Calculated properties

[ωB97X-D3(BJ)] gaseous MnCp(CO)2(PF3)⁺, doublet, cation of: dicarbonyl(cyclopentadienyl)(trifluorophosphine)manganese: Hirshfeld spin population ρs(Cp) = 0.01, lowest net spin Nα − Nβ on one CO ligand (Hirshfeld partitioning) = 0.04, maximum Hirshfeld spin on an individual carbonyl ligand = 0.05, PF3 Hirshfeld spin population = -0.01